DFT results

crystal & space group & theory & formation energy per atom [eV per atom] \\
\hline
Ca4MnTiO8 & P-1 & r²SCAN+U & -3.1 \\
SnPd$_2$BaAs & I4/mmm, No. 139 & r2SCAN & -0.8 \\
Na2AgP & Cmcm & r2SCAN & -0.4 \\
Zr4N5 & C2/m & r2SCAN & -1.8 \\
AlZr$_2$Ge & Amm2, No. 38 & r2SCAN & -0.8 \\
Rh5Pt2 & I4/mmm & r2SCAN & 0.0 \\
Zr$_2$CeGeO$_8$ & I-42m, No. 121 & r²SCAN+rVV10 & -3.3 \\
thiospinel Co$_2$ZnS$_4$ & - & r2SCAN & -0.6 \\
MgZnS2 & Pna21 & r2SCAN & -1.3 \\
Sc2Rh5ZnB2 & P4/mbm & r²SCAN+rVV10 & -0.9 \\
Ga$_2$Cu$_2$Er & P4/nmm, No. 129 & r2SCAN & -0.5 \\
CsCl-type LaIn & Pm-3m & r2SCAN & -0.6 \\